surface decomposition of Mo(C6H6)* to Mo* + C6H6* over Mo(110) by harmonic transition-state theory on optB88-vdW//rev-vdW-DF2 (remark: the same calculation in rev-vdW-DF2 missed its lab check on barriers; an adsorbate's ring lies on the surface, and has nearly left its metal) → log10 of the forward rate constant in s⁻¹ (200 °C) 9.4, log10 of the forward rate constant in s⁻¹ (300 °C) 10.0, log10 of the forward rate constant in s⁻¹ (400 °C) 10.5
the reaction SiClI2* → SiI2* + Cl* on Mo/Si-terminated tetragonal MoSi2(110) by harmonic transition-state theory on RPBE//rev-vdW-DF2 → log10 of the forward rate constant in s⁻¹ (200 °C) 7.2, log10 of the forward rate constant in s⁻¹ (300 °C) 8.1, log10 of the forward rate constant in s⁻¹ (400 °C) 8.8, log10 of the backward rate constant in s⁻¹ (300 °C, per site at unit coverages) 9.3